{"compound": "W", "space_group": "No. 229", "system": "Mg_W at the unstable stacking fault along the 1/2[1-11] slip path on (110)", "method": "PBEsol on r2SCAN geometries", "remark": "not checked against measurements; the reference site may not be converged", "segregation energy at the site closest to the fault plane (negative = bound) [eV]": -0.429}
{"compound": "Nb", "space_group": "Im-3m", "system": "V on Nb's site at the coherent twin boundary on (112), after sliding sideways from the ideal structure", "method": "r²SCAN", "remark": "not checked against measurements; the reference site may not be converged", "segregation energy at the site closest to the fault plane (negative = bound) [eV]": -0.011}
{"compound": "InAs", "space_group": "No. 216", "system": "substitutional Ga on the In sublattice at an anti-phase boundary on (110), laterally displaced from the ideal structure, net charge 0 e (e > 0)", "method": "PBEsol on r2SCAN geometries", "remark": "not checked against measurements; the reference site may not be converged", "segregation energy at the site closest to the fault plane (negative = bound) [eV]": -0.041}
{"compound": "SiC", "space_group": "No. 186", "system": "substitutional P on the Si site at the (5,3) triple Shockley stacking fault on the (0001) plane, 4H, Zhdanov sequence towards the Si face, q = +1", "method": "PBEsol on rescaled r2SCAN geometries (VASP)", "remark": "not checked against measurements; uncertain by about 0.01 eV from the potential step across the fault", "energy change on moving the guest from a bulk cubic site on its lower-energy side of the polar fault to the site nearest the fault plane (negative if bound) [eV]": 0.162, "energy change on moving the guest from a bulk cubic site on its lower-energy side of the polar fault to the lowest-energy site near the fault (negative if bound) [eV]": 0.096}
{"compound": "Si-terminated NiSi2(111) surface with one Si atom at 1.4 Å depth replaced by C", "system": "carbon relaxes away from the ideal site", "method": "RPBE on rescaled rev-vdW-DF2 geometries", "remark": "the same calculation in rev-vdW-DF2 missed its lab check on pure metals; metastable, as a structure with a displaced host atom lies lower; reference state: a whole plane shifted sideways, so it may depend on the slab's size", "energy of segregation from the corresponding site 4.6 Å deep to this site (negative if favorable) [eV]": -0.25}
{"compound": "Al in place of one Co atom 0.9 Å below the Co/Si-terminated CoSi(100) surface", "system": "Al relaxes off the site", "method": "RPBE on rescaled rev-vdW-DF2 geometries", "remark": "the same calculation in rev-vdW-DF2 missed its lab check on pure metals", "energy of segregation from the corresponding site 4.3 Å deep to this site (negative if favorable) [eV]": -0.80}
{"compound": "Ru", "space_group": "No. 194", "system": "Cr_Ru at the unstable stacking fault along the 1/3[1-100] slip path on (0001)", "method": "r²SCAN", "remark": "not checked against measurements; this method probably overstates the magnetism", "segregation energy at the site closest to the fault plane (negative = bound) [eV]": -0.163, "Δγ per 1% of sites (dilute random solution estimate) [mJ/m²]": -9.7}
{"compound": "AlNi", "space_group": "No. 221", "system": "substitutional Nb on the Ni sublattice at an anti-phase boundary on (110), 1/2[1-11] shift, after a sideways translation away from the ideal geometry", "method": "PBEsol on r2SCAN geometries", "remark": "not checked against measurements", "segregation energy at the site closest to the fault plane (negative = bound) [eV]": -0.537}
{"compound": "InN", "space_group": "P63mc", "system": "Ca on In's site at the I2 stacking fault on (0001), charge -1", "method": "r²SCAN", "remark": "not checked against measurements", "dopant segregation energy at the site closest to the fault plane, taken from the side of the polar fault with the lower dopant energy, negative values meaning segregation is favored [eV]": 0.128, "dopant segregation energy at the most favorable site near the fault, taken from the side of the polar fault with the lower dopant energy, negative values meaning segregation is favored [eV]": 0.057}
{"compound": "ZnO", "space_group": "No. 186", "system": "(0001) intrinsic stacking fault of type I1 with an Cu interstitial, net charge +1 e", "method": "r²SCAN", "remark": "not checked against measurements", "minimum segregation energy over sites in the planar fault, for the side of the polar fault on which the defect has the lower energy, negative if bound to the fault [eV]": -0.193}
{"compound": "Mo", "space_group": "Im-3m", "system": "Cu on Mo's site at the top of the slip by 1/2[11-1] on (112)", "method": "r²SCAN", "remark": "not checked against measurements", "segregation energy at the site closest to the fault plane (negative = bound) [eV]": -0.799}
{"compound": "Pt", "space_group": "No. 225", "system": "As substituting for Pt at an intrinsic stacking fault (ISF) on (111)", "method": "RPBE on r2SCAN geometries", "remark": "not checked against measurements; a lower structure may be missing; may be too low, as whole planes slid", "segregation energy at the site closest to the fault plane (negative = bound) [eV]": -0.585}
{"compound": "GaP", "space_group": "No. 216", "system": "substitutional C on the P sublattice at an anti-phase boundary on (110), laterally displaced from the ideal structure, net charge -1 e (e > 0)", "method": "r2SCAN (VASP)", "remark": "not checked against measurements; the reference site may not be converged", "segregation energy at the site closest to the fault plane (negative = bound) [eV]": -0.051, "segregation energy at the lowest-energy site near the fault (negative = bound) [eV]": -0.079}
{"compound": "Ir", "space_group": "No. 225", "system": "La substituting for Ir at an intrinsic stacking fault (ISF) on (111)", "method": "PBEsol on r2SCAN geometries", "remark": "not checked against measurements", "segregation energy at the site closest to the fault plane (negative = bound) [eV]": -0.409}
{"compound": "Cu", "space_group": "No. 225", "system": "Ca_Cu at the unstable stacking fault along the 1/6[11-2] slip path on (111)", "method": "RPBE on r2SCAN geometries", "remark": "not checked against measurements", "segregation energy at the site closest to the fault plane (negative = bound) [eV]": -0.181}
{"compound": "AlSb", "space_group": "No. 216", "system": "Zr substituting for Al at an intrinsic stacking fault (ISF) on (111), net charge +1 e", "method": "HSE06 on r2SCAN geometries (VASP)", "remark": "not checked against measurements; uncertain by about 0.005 eV from the potential step across the fault", "dopant segregation energy at the site closest to the fault plane, taken from the side of the polar fault with the lower dopant energy, negative values meaning segregation is favored [eV]": -0.090}
{"compound": "one Sn atom filling a single Ir vacancy 0.6 Å beneath the Si-terminated (011) facet of IrSi", "system": "c > a > b cell setting, Sn does not stay on the site when relaxed", "method": "RPBE on rescaled rev-vdW-DF2 geometries", "remark": "the same calculation in rev-vdW-DF2 missed its lab check on pure metals; metastable, as the impurity lies lower away from the site; reference state: a whole plane shifted sideways, so it may depend on the slab's size; reference state: metastable, as a structure with a displaced host atom lies lower", "energy of segregation from the corresponding site 3.5 Å deep to this site (negative if favorable) [eV]": -1.73}
{"compound": "AlAs", "space_group": "No. 216", "system": "He occupying an interstitial site at an APB on the (110) plane, laterally displaced from the ideal structure, net charge 0 e (e > 0)", "method": "HSE06 on r2SCAN geometries", "remark": "not checked against measurements", "E_seg at the most favorable fault site, negative for attraction to the fault [eV]": -0.031}
{"compound": "MoSi2", "space_group": "No. 139", "system": "cobalt on the molybdenum sublattice at the (110) stacking fault, displacement vector 1/4[1-11]", "method": "PBEsol on r2SCAN geometries", "remark": "not checked against measurements; this method finds another magnetic state", "segregation energy at the site closest to the fault plane (negative = bound) [eV]": 0.191, "segregation energy at the lowest-energy site near the fault (negative = bound) [eV]": 0.023}
{"compound": "GaN", "space_group": "No. 186", "system": "As substituting for Ga at a prismatic stacking fault (PSF) on (11-20), R = 1/2[1-101], q = 0", "method": "PBEsol on r2SCAN geometries", "remark": "not checked against measurements", "segregation energy at the site closest to the fault plane (negative = bound) [eV]": -1.164}
{"compound": "Si", "space_group": "No. 194", "system": "substitutional sulfur atom occupying the silicon site at the (0001) stacking fault of type I3 (T2), net charge 0 e", "method": "HSE06 on r2SCAN geometries (VASP)", "remark": "not checked against measurements", "segregation energy at the site closest to the fault plane (negative = bound) [eV]": 0.118, "segregation energy at the lowest-energy site near the fault (negative = bound) [eV]": -0.008}
{"compound": "Rh", "space_group": "No. 225", "system": "Mg_Rh at the (111) CTB", "method": "RPBE on r2SCAN geometries", "remark": "not checked against measurements", "segregation energy at the site closest to the fault plane (negative = bound) [eV]": -0.083, "segregation energy at the lowest-energy site near the fault (negative = bound) [eV]": -0.069}
{"compound": "C_Ti defect 1.0 Å beneath the Si-terminated (111) surface of C54-TiSi2", "system": "shortest axis a, longest axis c, carbon relaxes out of the lattice site", "method": "RPBE on rescaled rev-vdW-DF2 geometries", "remark": "the same calculation in rev-vdW-DF2 missed its lab check on pure metals; the clean surface is partly reconstructed; reference state: metastable, as a structure with a displaced host atom lies lower", "energy of segregation from the corresponding site 4.7 Å deep to this site (negative if favorable) [eV]": -1.94}
{"compound": "Al", "space_group": "No. 225", "system": "Ti_Al at the unstable stacking fault along the 1/6[11-2] slip path on (111)", "method": "RPBE on r2SCAN geometries", "remark": "not checked against measurements", "segregation energy at the site closest to the fault plane (negative = bound) [eV]": 0.029}
{"compound": "Ag", "space_group": "No. 225", "system": "Al substituting for Ag at an intrinsic stacking fault (ISF) on (111)", "method": "r2SCAN (VASP)", "remark": "not checked against measurements", "segregation energy at the site closest to the fault plane (negative = bound) [eV]": -0.016}
{"compound": "InSb", "space_group": "No. 216", "system": "Ge substituting for In at an intrinsic stacking fault (ISF) on (111), net charge +1 e", "method": "HSE06 on r2SCAN geometries (VASP)", "remark": "not checked against measurements; uncertain by about 0.005 eV from the potential step across the fault", "dopant segregation energy at the site closest to the fault plane, taken from the side of the polar fault with the lower dopant energy, negative values meaning segregation is favored [eV]": 0.011, "dopant segregation energy at the most favorable site near the fault, taken from the side of the polar fault with the lower dopant energy, negative values meaning segregation is favored [eV]": 0.005}
{"compound": "GaSb", "space_group": "No. 216", "system": "C_Ga at the (111) CTB, rotation twin, q = +1", "method": "HSE06 on r2SCAN geometries", "remark": "not checked against measurements", "dopant segregation energy at the site closest to the fault plane, taken from the side of the polar fault with the lower dopant energy, negative values meaning segregation is favored [eV]": 0.009, "dopant segregation energy at the most favorable site near the fault, taken from the side of the polar fault with the lower dopant energy, negative values meaning segregation is favored [eV]": -0.026}
{"compound": "Ge", "space_group": "No. 227", "system": "As substituting for Ge at an intrinsic stacking fault (ISF) on (111), q = 0, including its carrier, as in heavily doped material", "method": "PBEsol on rescaled r2SCAN geometries (VASP)", "remark": "not checked against measurements", "segregation energy at the site closest to the fault plane (negative = bound) [eV]": -0.033}
{"compound": "InP", "space_group": "No. 216", "system": "As_P at the (111) CTB, rotation twin, q = 0", "method": "HSE06 on r2SCAN geometries (VASP)", "remark": "not checked against measurements", "segregation energy at the site closest to the fault plane (negative = bound) [eV]": 0.000}
{"compound": "Re", "space_group": "No. 194", "system": "Ge solute atom at an Re lattice site near the I2 SF on (0001)", "method": "PBEsol on r2SCAN geometries", "remark": "not checked against measurements; the reference site may not be converged", "segregation energy at the site closest to the fault plane (negative = bound) [eV]": 0.228, "segregation energy at the lowest-energy site near the fault (negative = bound) [eV]": -0.006}
{"compound": "GaAs", "space_group": "No. 216", "system": "H occupying an interstitial site at a (111) extrinsic fault, net charge +1 e", "method": "PBEsol on rescaled r2SCAN geometries (VASP)", "remark": "not checked against measurements; uncertain by about 0.005 eV from the potential step across the fault", "energy of segregation from the guest's lower-energy side of the polar fault to its preferred site within or next to the fault (negative when bound) [eV]": -0.058}
{"compound": "BN", "space_group": "No. 216", "system": "Y substituting for B at an intrinsic stacking fault (ISF) on (111), net charge 0 e", "method": "r²SCAN", "remark": "not checked against measurements", "segregation energy at the site closest to the fault plane (negative = bound) [eV]": -0.988, "Δγ per 1% of sites (dilute random solution estimate) [mJ/m²]": -38.2}